Calculations on Ba4Pt2Au in #122 with DFT (r2SCAN) yield an elastic constant (C11) of 58.5 GPa, an elastic constant (C12) of 17.9 GPa, an elastic constant (C13) of 18.4 GPa, an elastic constant (C33) of 59.2 GPa, an elastic constant (C44) of 9.7 GPa and an elastic constant (C66) of 7.1 GPa.

Calculations on Ca2CuAl in #38 with DFT (r2SCAN) yield an elastic constant (C11) of 59.0 GPa, an elastic constant (C12) of 30.9 GPa, an elastic constant (C13) of 24.7 GPa, an elastic constant (C22) of 38.0 GPa, an elastic constant (C23) of 34.4 GPa and an elastic constant (C33) of 55.7 GPa.